We ran DFT-r2SCAN on ordered CsAlSe1.5S0.5 in Pm and found that its average distance from S to its 2 nearest neighbors is 2.256 Å and its average distance from Se to its 2 nearest neighbors is 2.394 Å.
We ran DFT-r2SCAN on Rb2H4SeSI2 in Pmm2 and found that its average distance from S to its 2 nearest neighbors is 1.354 Å.
When KAlS2 in C2 is calculated with DFT-r2SCAN, the average distance from S to its 2 nearest neighbors is 2.253 Å.
We ran DFT-r2SCAN on ordered RbAuSe0.75S0.25 in Imm2 (remark: doubtful: two programs disagree under PBEsol) and found that its average distance from S to its 2 nearest neighbors is 2.321 Å.
When ordered CsAlSe0.5S1.5 in Pm is calculated with DFT-r2SCAN, the average distance from S to its 2 nearest neighbors is 2.257 Å and the average distance from Se to its 2 nearest neighbors is 2.392 Å.
When AlPS3 in C2/m is calculated with r2SCAN+D3(BJ), the average distance from S to its 2 nearest neighbors is 2.253 Å.
We ran DFT-r2SCAN on ordered BaGa2Se0.5S1.5Te2 in Pm (remark: doubtful: two programs disagree under PBEsol) and found that its average distance from S to its 2 nearest neighbors is 2.309 Å.
We ran DFT-r2SCAN on WSO2 in Cmmm and found that its average distance from S to its 2 nearest neighbors is 2.287 Å.
We ran DFT-r2SCAN on Ga2STe2 in Cc and found that its average distance from S to its 2 nearest neighbors is 2.228 Å.
When Ga3AlSeS5 in Cm is calculated with DFT-r2SCAN, the average distance from S to its 2 nearest neighbors is 2.290 Å.
When InAlS3 in C2/m is calculated with r2SCAN+D3(BJ), the average distance from S to its 2 nearest neighbors is 2.351 Å.
When ordered SiTe1.5S0.5 in C2 is calculated with DFT-r2SCAN, the average distance from S to its 2 nearest neighbors is 2.161 Å and the average distance from Te to its 2 nearest neighbors is 2.524 Å.
When AgZnVS3O in P1 is calculated with DFT-PBEsol, the average distance from S to its 2 nearest neighbors is 2.244 Å.
When Rb4Au4SeS3 in Imm2 is calculated with DFT-r2SCAN (remark: doubtful: two programs disagree under PBEsol), the average distance from S to its 2 nearest neighbors is 2.320 Å.
We ran DFT-r2SCAN on BeCdGeS3O in P1 and found that its average distance from S to its 2 nearest neighbors is 2.179 Å.
We ran DFT-HSE06 on ordered Na0.5Li1.5BeS2 in Cm and found that its average distance from S to its 2 nearest neighbors is 2.119 Å.